Q: What does HSE give for tantalum oxynitride [P2_13, no. 198]?
A: The calculated energy band gap is 3.6 eV.
Experiment gives TaON (P21/c) a band gap of 2.29 eV.

Task: estimate the RPBE result for +2% strained Os(0001) at 10000 Pa and 25 °C.
Answer: minimum exchange energy with the second layer 0.00 eV and OH + H activation energy (E_a) 0.86 eV